Computed values

perovskite (CaTiO3)_8 cell with Sc occupying 1 and Ta occupying 1 of the Ti positions, lowest-energy configuration found, zero stress, space group P1, pseudocubic axes with a ≤ b ≤ c | DFT-LDA (remark: not checked against measurements; the cell is polar, so this may be a frozen ferroelectric's response; includes local shifts around the defects) | P_ion (formal charges): 4.2 μC/cm2
titanium-doped HfO2, antipolar orthorhombic phase (Pbca), dopant concentration 6.25% of cation sites, in-plane lattice fixed to the polar phase's (111) plane at -1% biaxial strain, most stable orientation of this phase, one Hf30Ti2O64 special quasirandom structure | DFT (PBEsol) (remark: not checked against measurements) | relative energy (polar Pca2_1 film = 0): -18.9 meV per formula unit
monoclinic Al8Mo3 (No. 12), molybdenum-on-aluminum-site plus aluminum monovacancy pair, β = 101° | DFT (PBEsol) (remark: not checked against measurements) | binding energy of the complex (positive = bound) for Al vacancy and Mo on Al's site: 1.16 eV
amorphous indium gallium zinc oxide with an atomic ratio of In:Ga:Zn = 2:1:2, Zn atom (neighbours O at 1.88, 1.92, 2.02 and 2.08 Å; H at 1.74 Å; nearest metal Zn at 2.71 Å; 1.74 Å from the defect) at interstitial H (charge 0; as H on metal; nearest metals Zn at 1.7 Å, Zn at 2.0 Å, In at 3.1 Å, Ga at 3.1 Å and Zn at 3.3 Å) | HSE06 on r²SCAN geometries (remark: a learned potential made the glass; the structure isn't a minimum in HSE06; the isotropic part lacks core polarization; this form is never the stable one in HSE06) | ⁶⁷Zn isotropic hf coupling: -56.8 MHz | ⁶⁷Zn hyperfine principal value (smallest in magnitude): -44.9 MHz | intermediate-magnitude principal value of the ⁶⁷Zn hyperfine tensor: -50.5 MHz | principal ⁶⁷Zn HFCC (largest in magnitude): -75.0 MHz
Si(111) with one H bonded to every outermost Si atom, etch step (*Si)SiF3 + H2O(g) → *SiH + SiF3(OH)(g) (H2O breaking the last Si-Si back bond), surface unit cell of 1.15 nm² | r²SCAN+rVV10 (remark: not checked against measurements) | E_ads before reaction (negative = bound): -0.21 eV | ΔEr from isolated reactants to desorbed products: -0.90 eV | final-state energy before desorption, relative to the separated reactants: -1.11 eV | product desorption energy: 0.21 eV
[Zr(C3H2O4)2(H2O)4](aq), square antiprismatic, singlet, ligand bound by 4 carboxyl O; ligand, in any protonation state: malonate | B3LYP-D4/C-PCM with no outer waters | length of the shortest bond between Zr and a carboxyl O of the ligand: 2.105 Å | length of the longest zirconium–carboxyl oxygen bond: 2.137 Å | shortest Zr–OH2 bond length: 2.304 Å | longest Zr–OH2 bond length: 2.359 Å
Rh(CO)3⁺ formation from gaseous RhBr(CO)3⁺ by neutral loss of Br | ωB97M-V//ωB97X-D3(BJ) (remark: not checked against measurements) | energy of dissociation at 0 K: 1.59 eV
bare wurtzite ZnO(10-10), etch step CF4(g) → CF3 (on 1 O) + F (on 2 Zn) (CF4 breaking its C-F bond), 1.34 nm² cell | r²SCAN+rVV10 (remark: charges from the smooth valence density) | Bader charge QB (reacting Zn, TS): 1.31 e | Bader charge QB (reacting O, TS): -1.12 e | Bader charge QB (reacting C, TS): 2.29 e | Bader charge QB (reacting F, TS): -0.60 e
Cl⁻ production by DEA to gas-phase ZnCl2 with ZnCl as the neutral fragment | PBE0-D3(BJ)//ωB97X-D3(BJ) (remark: not checked against measurements) | thermodynamic threshold (T = 0 K): 0.80 eV
antipolar Pbca phase of Hf0.5Zr0.5O2 with Al substituted on 6.25% of the cation sites and 1.56% of the O sites vacant for charge compensation, in-plane lattice fixed to the polar phase's (111) plane at 0% biaxial strain, most stable orientation of this phase, one Hf15Zr15Al2O63 special quasirandom structure | r²SCAN+rVV10 (remark: not checked against measurements) | relative energy (polar Pca2_1 film = 0): -1.5 meV per formula unit
rhombohedral ZnInGaO4 (No. 160), Ca on the Zn site (Ca(Zn)), ordered approximant, zero net defect charge | r2SCAN meta-GGA | shortest Ca–O interatomic distance: 2.17 Å | Ca–O stretching force constant for the nearest O atom: 7.1 eV/Å² | distance from Ca to each of its 2nd to 4th closest O neighbours: 2.21 Å | bond-stretching force constant between calcium and each of its 2nd to 4th closest oxygen atoms: 6.2 eV/Å² | Ca–O distance (5th nearest O atom): 2.42 Å | Ca–O stretching force constant for the 5th nearest O atom: 1.5 eV/Å²
gas-phase reaction RuHF2 → RuF + HF | transition-state theory on ωB97M-V//PBE0-D3(BJ) (remark: not checked against measurements; the saddle lies below the separated products; spin-orbit coupling is treated only roughly) | log10(k∞/s⁻¹) at 200 °C: -2.8 | log10(k∞/s⁻¹) at 300 °C: 0.3 | log10(k∞/s⁻¹) at 400 °C: 2.3
180° ferroelectric domain wall lying in the (31-40) plane of wurtzite CdS, IDB*, kink density 1 per 3.5 cells, wall displacement via kink migration, εxx = εyy = +3% with z along the polar axis | r²SCAN+rVV10 (remark: not checked against measurements; small changes of the gap are unreliable) | calculated VBM–CBM gap (of a single domain, on the supercell's k-mesh): 1.5 eV | calculated VBM–CBM gap (with the walls, on the supercell's k-mesh): 1.5 eV | upward shift of the valence band top from its single-domain position: 0.01 eV | conduction band offset relative to a single domain: 0.01 eV
germanium-doped wurtzite Al0.75Sc0.25N (18.8% of the cation sites) with 6.25% compensating cation vacancies, zero stress, single Al24Sc12Ge9N48 SQS, homogeneous polarization switching via the nonpolar h-BN-like phase | DFT-LDA (remark: not checked against measurements) | polarization reversal barrier: 120.1 meV per formula unit | energy difference between the reversed and initial states at fixed dopant positions: 11.6 meV per formula unit | half the switched polarization along c: 109.9 μC/cm2
amorphous Al2O3 surface bearing 7.2 OH groups per nm², HfCl4 adsorbed on a full inhibitor layer of bis(dimethylamino)dimethylsilane (bound by SiMe2(NMe2)2 + H* → SiC4H12N* + C2H7N; 1.8 per nm²), less one molecule per cell,, 1.11 nm² surface unit cell | rev-vdW-DF2//r²SCAN+rVV10 (remark: not checked against measurements; includes a rearrangement of the surface; one patch of a glass that a learned potential made; the slab has a lower form) | E_ads of the molecule (negative = bound): -2.25 eV
clean (0001) surface of ruthenium, reaction Ru(chd)(CO)3 → Ru(chd)(CO)3* (between the inhibitors; Ru(chd)(CO)3 = tricarbonyl(1,3-cyclohexadiene)ruthenium) at a full inhibitor layer of ethanol (bound by EtOH → C2H5O* + ½ H2; 5.7 per nm²), less one molecule per cell,, 1.57 nm² surface unit cell | r²SCAN+rVV10 (remark: not checked against measurements; the top may be a constrained point on the way into the layer) | ETS relative to the separated reactants: 0.18 eV | activation barrier from the adsorbed state: 0.86 eV
TS of the ligand exchange SnCl4(g) + Si2H6(g) → SnHCl3(g) + SiH3SiH2Cl(g), singlet reaction channel | ωB97X-D3(BJ) | r(Sn–Cl) for the bond being broken: 2.44 Å | Mayer bond order of the breaking Sn–Cl bond: 0.64 | r(Si–H) for the bond being broken: 1.69 Å | Mayer bond order of the breaking Si–H bond: 0.45 | incipient Sn–H bond distance: 1.86 Å | Mayer bond order of the incipient Sn···H bond: 0.47
C (Fd-3m), Ca on C's site, charge -2, no free-carrier scattering, 1e20 defects/cm³, 300 K, relaxation-time approximation | r²SCAN + T-matrix and Boltzmann transport (remark: this method missed its lab check on dopants that give free carriers) | upper cutoff frequency for 50% of the cumulative phonon thermal conductivity: 10 THz | phonon mean free path at 50% cumulative thermal conductivity: 190 nm
SiHBr2* dissociation into SiBr2* and H* on the Si-terminated C49-TiSi2(021) surface (a < c < b) | rev-vdW-DF2 (remark: this method missed its lab check) | barrier height from the adsorbed reactant to the transition state: 0.41 eV
gaseous CuCl(CNMe), name: chloro(methyl isocyanide)copper | B2GP-PLYP-D3(BJ)//ωB97X-D3(BJ) (remark: not checked against measurements; the double hybrid and the other functionals disagree; an electronic state is unsure) | IE_v: 9.89 eV | adiabatic ionization energy: 9.91 eV
amorphous In2O3, metal with a share of the trapped electrons at an O vacancy (charge 0) | LAK ΔSCF on r²SCAN geometries (remark: not checked against measurements; a learned potential made the glass; most sites may ionize in a larger cell; some sites aren't minima in HSE06; some sites include a lasting rearrangement of the glass) | mean shift in In 3d core-electron binding energy (ΔCEBE) across the 6 sites whose first coordination shell is 5 O, measured from the In average in the defect-free film: -0.23 eV
antiparallel bilayer of WSe2 with its upper layer shifted 1/6 of the cell's long diagonal from AbA AcA stacking, sites lettered from the bottom, anions in capitals, AbA BaB is at 1/3 | r²SCAN+rVV10 (remark: not checked against measurements) | energy relative to AbA BaB stacking: 46.40 meV per unit cell | vdW gap d_vdW (atomic plane to atomic plane): 3.606 Å
B2 MgAg (No. 221), single-crystalline, (110) top surface, I ∥ [001], specularity parameter p = 0 at all surfaces | r²SCAN + a Boltzmann size-effect model (remark: not checked against measurements; its bulk resistivity comes from a calculation that missed its lab check) | electrical resistivity as a 5 nm thin film at 295 K: 8.20 μΩ·cm | electrical resistivity as a 10 nm thin film at 295 K: 6.38 μΩ·cm | electrical resistivity as a 20 nm thin film at 295 K: 5.22 μΩ·cm
cubic Y2O3 (Ia-3), Si on Y's site next to interstitial O, charge +1, on the Y site with 6 O at 2.25 to 2.33 Å, atom: O with 1 O at 1.47 Å, 1 Si at 1.75 Å and 2 Y at 2.62 to 2.82 Å, part of the defect | PBEsol ΔSCF on r²SCAN geometries (remark: such values missed their lab check; less sure, as charge may have moved towards the hole) | O 1s core-level shift relative to the perfect crystal: 3.61 eV
ReO3Me adsorbed on bare Cu(111), non-dissociative adsorption, θ = 1.14 nm⁻² | r²SCAN+rVV10 | shortest interfacial Re-Cu bond, adsorbate Re to substrate Cu: 2.56 Å | shortest interfacial O-Cu bond, adsorbate O to substrate Cu: 2.00 Å | largest Δd(Re-O) on adsorption: 0.255 Å | largest Δd(Re-C) on adsorption: 0.025 Å | largest Δd(C-H) on adsorption: -0.001 Å
cubic CaAu5 (No. 216), r2SCAN-relaxed structure | LAK + Boltzmann transport with a constant mean free path (remark: not checked against measurements) | three-axis-averaged transverse orbital Δρ/ρ(0) at Bℓ = 100 T nm (ℓ the mean free path): 1.9 % | three-axis-averaged transverse orbital Δρ/ρ(0) at Bℓ = 1000 T nm (ℓ the mean free path): 45 % | longitudinal orbital magnetoresistance Δρ/ρ at Bℓ = 100 T nm, averaged over three axes: 1.4 % | longitudinal orbital magnetoresistance Δρ/ρ at Bℓ = 1000 T nm, averaged over three axes: 30 %
gas-phase reaction ZrH(OMe)3 → ZrH(OMe)2 + OMe | a collision-limit estimate on ωB97M-V//PBE0-D3(BJ) (remark: not checked against measurements) | log10(k∞,max/s⁻¹) at 200 °C: -35.1 | log10(k∞,max/s⁻¹) at 300 °C: -25.5 | log10(k∞,max/s⁻¹) at 400 °C: -18.8
NH2(a) + O(a) → NH(a) + OH(a) on Al3Ta(110) (Al-terminated) | r²SCAN+rVV10//rev-vdW-DF2 (remark: the same calculation in rev-vdW-DF2 missed its lab check) | activation energy Ea (reference: reactants adsorbed separately): 1.22 eV
VSi2 (P6222), Si on V's site | r²SCAN + defect scattering theory (remark: not checked against measurements; only the initial slope, as a whole at.% may add far less) | orientationally averaged specific residual resistivity (dilute limit): 62.2 μΩ cm per at.% | specific residual resistivity along the a axis (dilute limit): 78.3 μΩ cm per at.% | c-axis residual resistivity per atomic percent in the dilute limit: 30.0 μΩ cm per at.%
amorphous SiO2 surface bearing 4.1 OH groups per nm², reaction O-[C4H12NSi]* + MoF6 → O-MoF5* + [C4H12NSi]F at a full inhibitor layer of bis(dimethylamino)dimethylsilane (bound by SiMe2(NMe2)2 + H* → SiC4H12N* + C2H7N; 2.1 per nm²), 10 Pa gas pressure, 1.45 nm² cell | transition-state theory on rev-vdW-DF2//r²SCAN+rVV10 (remark: not checked against measurements; its electronic state is in doubt; one patch of a glass that a learned potential made; the slab has a lower form; with estimated vibrations) | log10 of the net turnover frequency in s⁻¹ at 250 °C, neglecting competing reactions: -16.3 | log10 of the net turnover frequency in s⁻¹ at 400 °C, neglecting competing reactions: -12.8 | log10 of the net turnover frequency in s⁻¹ at 550 °C, neglecting competing reactions: -10.5
rutile GeO2 (P42/mnm), Na on Ge's site | DD-RSH-CAM | zero-phonon line for electron capture in charge state -2: 2.57 eV | Franck–Condon shift for electron capture at charge -2: 1.57 eV | mean phonon energy ħω for electron capture at q = -2: 60 meV | lower limit of the Huang-Rhys parameter for electron capture at q = -2: 26.5 | classical barrier height Eb for radiationless electron capture at defect charge -2: 0.16 eV | PL peak position for radiative electron capture by the -2 charge state: 0.99 eV
first intermediate of aqueous Si-N bond cleavage by H2O, assisted by H3PO4, in SiF3-N(SiH3)2 (silicon nitride cluster model), 3 further explicit waters, etchant at 1 mol/L, associative path; at this point: adduct | B3LYP-D4/C-PCM | silicon–nitrogen separation along the bond to the leaving group: 1.733 Å | new Si–O bond length: 1.737 Å | angle θ between the newly formed bond and the bond to the leaving group (LG): 123 degrees